Calculated properties

CCSD(T)//PBE0-D3(BJ) predicts that the gas-phase reaction SiH3(iPr) → SiH2 + C3H8 has a reaction enthalpy at 298 K of 215.6 kJ/mol.